formula	system	functional	remark	thermodynamically stable charge state with E_F at the valence band maximum of amorphous InGaZn₄O₇ [e]	equilibrium charge state at E_F = E_C in a-InGaZn₄O₇ [e]
V_O near the a-HfO₂/a-InGaZn₄O₇ interface	d = 5.1 Å from interface 2 into a-InGaZn₄O₇, first shell 2 Ga / 2 Zn	TASK	one site in one model; shallow levels aren't counted; the defect moves or rebonds away from this site; a lower structure may be missing	2	0.00
V_O near the a-Al₂O₃/a-InGaZn₄O₇ interface	0.2 Å into the a-InGaZn₄O₇ from interface 2	DFT-HSE06	one site in one model; shallow levels aren't counted; a lower structure may be missing	2	0.00